{"compound": "low-cristobalite SiO2(101) with 4.9 OCH3 per square nanometre", "system": "etch step (*O)3Si(OCH3) + H2O(g) → (*O)2Si(OCH3)(OH) + *OH (H2O breaking the Si-O back bond), 1.63 nm² supercell", "method": "transition-state theory on HSE06-D3(BJ)//r2SCAN+rVV10 with a ωB97M-V cluster correction", "remark": "r2SCAN+rVV10 missed its lab check on barriers", "log base 10 of the number of barrier crossings per second per open site from the gas at 25 °C and 1 Torr": -22.3, "log base 10 of the number of barrier crossings per second per open site from the gas at 250 °C and 1 Torr": -12.0, "log base 10 of the number of barrier crossings per second per open site from the gas at 600 °C and 1 Torr": -6.4, "log10 of the rate constant in s⁻¹ for passage from the adsorbed state through the TS at 25 °C": -17.5, "log10 of the rate constant in s⁻¹ for passage from the adsorbed state through the TS at 250 °C": -5.0, "log10 of the rate constant in s⁻¹ for passage from the adsorbed state through the TS at 600 °C": 1.6}